{"formula": "SrYAuSe3", "sg": "Cmcm, no. 63", "xc": "PET-OMat-S (machine-learned potential)", "formation energy [eV/atom]": -1.48}